Simulation summary

MACE-MPA-0+D3(BJ) (machine-learned potential) gives Hf2SnS4Se2 (space group P-3m1) a compression modulus of 35 GPa.
PBEsol gives K2NaLiCu4Se4 (space group C2/m) a compression modulus of 43 GPa.